Computed values

## gold antimonide AuSb2 (#205)
linear response in PBEsol, with spin-orbit coupling results
electron-phonon coupling λ, with spin-orbit coupling: 0.45